crystal	system	method	remark	Si 2p core-level shift relative to the mean binding energy inside defect-free Si [eV]
SiO2 on Si(001) under 1.5% biaxial compression	Si atom (bonded to 3 O at 1.61 to 1.64 Å and 1 Si at 2.39 Å; 1.2 Å from the defect's centre; 3.3 Å into the amorphous SiO2 from the interface) at an O vacancy (charge 0; 2.7 Å into the amorphous SiO2 from the interface) in a stack	r2SCAN ΔSCF on HSE06 geometries	atoms' shifts narrowly missed their lab check; one small model of the interface; the frozen core made Si's shifts 12% too large in test molecules; includes this model's interface dipole	3.20